{"formula": "baddeleyite (ZrO2)", "case": "Cr substitutional on Zr, total magnetic moment 2 μB for q = 0 and 3 μB for q = -1", "xc": "r2SCAN + one-dimensional multiphonon theory with HSE06 coupling", "remark": "such values missed their lab check badly, and real capture can be far faster", "electron-capture cross section of the 0 charge state at room temperature, direct multiphonon process [cm²]": 2.1e-21}
{"formula": "beta-Ga2O3", "sg": "C2/m", "case": "vacancy of Ga, on the Ga site with 4 O neighbours at a mean 1.84 Å, net spin 2 μB at charge -1 and 1 μB at charge -2, in a metastable form at charge -1", "xc": "HISS + one-dimensional multiphonon theory with HSE06 coupling", "remark": "one charge is never the lowest (negative U); from an extrapolated curve; such values missed their lab check badly, and real capture can be far faster", "electron-capture cross section of the -1 charge state at room temperature, direct multiphonon process [cm²]": 3.6e-22}
{"formula": "β-Si3N4", "case": "S substitutional on N, 3-coordinate N site, mean N–Si bond length 1.73 Å, spin-only moments 1 μB (charge 0) and 0 μB (charge -1)", "xc": "HSE06 + one-dimensional multiphonon theory", "remark": "one charge is never the lowest (negative U); such values missed their lab check badly, and real capture can be far faster", "electron-capture cross section of the 0 charge state at room temperature, direct multiphonon process [cm²]": 2.4e-16, "electron-capture cross section of the 0 charge state at 150 K, direct multiphonon process [cm²]": 2.1e-16, "electron-capture cross section of the 0 charge state at 450 K, direct multiphonon process [cm²]": 3e-16, "Cn (300 K, direct multiphonon capture, defect charge q = 0 before capture) [cm³/s]": 3.3e-09, "Ea of the electron capture cross section around 300 K, defect initially in charge state 0 [eV]": 0.01}
{"formula": "low quartz (SiO2)", "case": "Cd substitutional on Si, total magnetic moment 0 μB for q = 0 and 1 μB for q = -1", "xc": "HISS + one-dimensional multiphonon theory with HSE06 coupling", "remark": "it has rearranged away from the named sites; a lower electronic state was found; the carrier changes its orbital on the way; one vibration describes it poorly; near or past the s-wave limit, so it only shows fast capture; such values missed their lab check badly, and real capture can be far faster", "direct nonradiative multiphonon hole capture cross section at room temperature, initial charge state -1 [cm²]": 3.6e-12}
{"formula": "baddeleyite-type HfO2", "case": "H-Zr pair (H_i–Zr_Hf), total magnetic moment 1 μB for q = 0 and 0 μB for q = -1, metastable configuration at q = 0", "xc": "HISS + one-dimensional multiphonon theory with HSE06 coupling", "remark": "one charge is never the lowest (negative U); one vibration describes it poorly; the host also self-traps holes; other routes probably dominate; near or past the s-wave limit, so it only shows fast capture; depends on where the coupling is taken; such values missed their lab check badly, and real capture can be far faster", "direct nonradiative multiphonon hole capture cross section at room temperature, initial charge state -1 [cm²]": 1.4e-17}
{"formula": "4H-SiC", "case": "vacancy-Mg pair (V_C–Mg_Si), at the h site of Si and the k site of C, spin moment 1 μB in charge state +1 and 0 μB in charge state 0", "xc": "r2SCAN + one-dimensional multiphonon theory with HSE06 coupling", "remark": "near or past the s-wave limit, so it only shows fast capture; such values missed their lab check badly, and real capture can be far faster", "direct nonradiative multiphonon hole capture cross section at room temperature, initial charge state 0 [cm²]": 1.4e-14}
{"formula": "InGaZnO4", "sg": "P2/m", "case": "vacancy-Ga pair (V_O–Ga_Zn), cation-ordered model, O sublattice site surrounded by 3 In + 1 Zn at 2.12 Å on average, spin moment 1 μB at charge +2 and 0 μB at charge +1, higher-energy local minimum at charge +1", "xc": "HSE06 + one-dimensional multiphonon theory", "remark": "one charge is never the lowest (negative U); the pair isn't bound at some charges; one vibration describes it poorly; such values missed their lab check badly, and real capture can be far faster", "direct nonradiative multiphonon hole capture cross section at room temperature, initial charge state +1 [cm²]": 1.7e-21, "direct nonradiative multiphonon hole capture cross section at T = 150 K, initial charge state +1 [cm²]": 7.8e-23, "direct nonradiative multiphonon hole capture cross section at T = 450 K, initial charge state +1 [cm²]": 8.5e-21, "Cp (300 K, direct multiphonon capture, defect charge q = +1 before capture) [cm³/s]": 1.4e-14, "thermal activation energy of σp near 300 K, hole capture by the defect in charge state +1 [eV]": 0.11}
{"formula": "zinc-blende SiGe", "case": "Mn in an interstitial position, ordered alloy, total magnetic moment 4 μB for q = +1 and 3 μB for q = 0", "xc": "r2SCAN + one-dimensional multiphonon theory with HSE06 coupling", "remark": "the spin is unsure; the carrier changes its orbital on the way; from an extrapolated curve; other routes probably dominate; such values missed their lab check badly, and real capture can be far faster", "direct nonradiative multiphonon hole capture cross section at room temperature, initial charge state 0 [cm²]": 8.5e-23}
{"formula": "wurtzite GaN", "sg": "P63mc", "case": "interstitial W, net spin 2 μB at charge +2 and 1 μB at charge +1, in a metastable form at charge +2", "xc": "DD-r2SCAN + one-dimensional multiphonon theory with HSE06 coupling", "remark": "the carrier changes its orbital on the way; such values missed their lab check badly, and real capture can be far faster", "electron-capture cross section of the +2 charge state at room temperature, direct multiphonon process [cm²]": 1.1e-15}
{"formula": "diamond cubic Si", "sg": "Fd-3m", "case": "substitutional Ni, total magnetic moment 1 μB for q = -1 and 2 μB for q = -2", "xc": "DD-r2SCAN + one-dimensional multiphonon theory with HSE06 coupling", "remark": "the spin is unsure; such values missed their lab check badly, and real capture can be far faster", "electron-capture cross section of the -1 charge state at room temperature, direct multiphonon process [cm²]": 2.7e-17}